{"formula": "Hf4Sb2AsP", "sg": "P-3m1", "case": "(11-20) surface, 5.7 Å film", "xc": "PBEsol", "surface energy [J/m²]": 1.67}
{"formula": "hexagonal ZrCuGa", "sg": "P-6m2, #187", "case": "neutral Zr vacancy (site 1 of 2), pure-element reservoirs, 36-atom supercell", "xc": "r2SCAN+D3(BJ)-ATM", "formation energy [eV]": 4.03}
{"formula": "triclinic ZrS2Br2", "sg": "P-1, #2", "case": "two-dimensional crystal, 1-layer", "xc": "HISS", "mean electron effective mass [electron masses]": 2.94}
{"formula": "monoclinic KMgCuSe2", "sg": "P2/c, #13", "xc": "sX-LDA", "theoretical band gap [eV]": 3.05}
{"formula": "monoclinic Ba2Pt2In", "sg": "C2/c, #15", "case": "(100) slab, 10.1-Å-thick slab", "xc": "HSE06", "density of states within about 0.2 eV of the Fermi level [states/eV per atom]": 0.465}
{"formula": "monoclinic Sr2TeH2", "sg": "C2/m, #12", "xc": "HSE06", "lattice constant a [Å]": 4.163, "lattice constant c [Å]": 13.05, "density [g/cm³]": 4.479, "mean distance to the nearest neighbour [Å]": 2.689, "mean distance from Te to its 20 nearest neighbours [Å]": 3.782}
{"formula": "monoclinic YPd6Cu6", "sg": "C2/m, #12", "case": "neutral Pd antisite on the Cu site (site 2 of 2), supercell of 26 atoms", "xc": "r2SCAN+D3(BJ)", "density of states within about 0.4 eV of the Fermi level [states/eV per atom]": 0.308}
{"formula": "orthorhombic HfGeSi2O8", "sg": "Immm, #71", "case": "neutral Si vacancy, supercell of 48 atoms", "xc": "AM05", "remark": "doubtful: the moment doesn't fit the electron count, so bands are partly filled on this k-mesh", "net spin moment of the cell [μB]": 2.889, "largest spin moment on one atom [μB]": 0.542}